[r2SCAN+D3(BJ)] BaSrBiF (space group P4/nmm): calculated electronic band gap = 1.09 eV
[DFT-HSE06] MgPb2SSe2 (space group P-3m1): calculated electronic band gap = 1.02 eV
[rVV10] Sn4S5O (space group Cm): calculated electronic band gap = 0.91 eV
[DFT-HSE06] Ga2B3As3Sb2 (space group Imm2): calculated electronic band gap = 0.00 eV
[DFT-HSE06] MgCdSeTe (space group R3m), at 4 GPa: calculated electronic band gap = 1.96 eV
[DFT-HSE06] Pt5Zn (space group C2/m): calculated electronic band gap = 0.00 eV
[GW (G0W0@PBEsol)] V4Co4SiGe3 (space group P-43m), at 16 GPa: calculated electronic band gap = 1.03 eV
[DFT-HSE06] ordered Ta2Ge0.5Si0.5 (space group I422), on the lattice of Hf4GeSi: calculated electronic band gap = 0.00 eV
[GFN1-xTB (tight binding)] B2PAs (space group I-42d), -4.5% uniaxial strain along [110]: calculated electronic band gap = 1.14 eV
[vdW-DF-cx] ordered Ga0.625In0.375As (space group P3m1): calculated electronic band gap = 0.00 eV
[DFT-HSE06] CrGa2S4 (space group P-3m1), +1.5% biaxial strain in the (0001) plane, other dimensions held: calculated electronic band gap = 0.00 eV
[HISS] CsMgSbBr6 (space group P312): calculated electronic band gap = 4.12 eV
[DFT-HSE06] titanium nitride, +3.6% shear strain between [001] and [110]: calculated electronic band gap = 0.00 eV; vs experiment: unstrained TiN (rock-salt (B1), Fm-3m): band gap = 0 eV (a metal, no gap)
[SCAN] PbHg2ZnTe4 (space group Pmm2): calculated electronic band gap = 0.24 eV
[DFT-PBEsol] BaPdZn2In (space group Imm2), at 2 GPa: calculated electronic band gap = 0.00 eV
[DD-r2SCANH] InAlN2 (space group P3m1), -1.6% uniaxial strain along [1-100]: calculated electronic band gap = 2.34 eV; vs experiment: Al0.5In0.5N (alloy, wurtzite, P63mc): optical gap = 2.56 eV (film, sputtered on sapphire, degenerate n-type 10^20-10^21 cm-3, Burstein-Moss shifted)
[optB88-vdW] Y2TeS (space group R-3m): calculated electronic band gap = 0.00 eV
[DFT-HSE06] ScPtSb (space group F-43m), on the lattice of YPtSb: calculated electronic band gap = 0.64 eV
[DFT-r2SCAN] Ti3Rh2CoAl3 (space group P-62m): calculated electronic band gap = 0.00 eV
[mBEEF] SrMg2N2 (space group P-3m1): calculated electronic band gap = 2.56 eV
[DFT (LDA)] HfSn2GeO8 (space group Cmm2): calculated electronic band gap = 2.06 eV
[PBEsol+SOC] Sr2MnO3 (space group Immm), -1% uniaxial strain along [010]: calculated electronic band gap = 0.00 eV
[DD-RSH-CAM] RbCdF2Br (space group P4mm): calculated electronic band gap = 6.55 eV
[DFT-PBEsol] Ba2CN2BrI (space group Cm), at 6 GPa: calculated electronic band gap = 3.70 eV
[HSE03] Y3CdAl3Ge2 (space group P-62m): calculated electronic band gap = 0.00 eV
[r2SCAN+D3(BJ)] Y2OH4 (space group R-3m): calculated electronic band gap = 1.42 eV
[N12-SX] BaCuAlSi2 (space group I-4m2), +1.6% uniaxial strain along [001]: calculated electronic band gap = 0.00 eV
[MN12-SX] ordered AlP0.75As0.25 (space group P-4m2), +0.8% uniaxial strain along [100]: calculated electronic band gap = 2.15 eV
[DFT-HSE06] BaSrBeAs2 (space group Cmc21): calculated electronic band gap = 0.32 eV
[HSE03+SOC] Mo2Ru3Ir2Rh (space group Amm2): calculated electronic band gap = 0.00 eV
[HSE06+D3(BJ)] PtSSe (space group C2/m), +1.2% biaxial strain in the (100) plane: calculated electronic band gap = 0.78 eV
[OFR2] NiAuIn (space group Imma), +1% uniaxial strain along [010]: calculated electronic band gap = 0.00 eV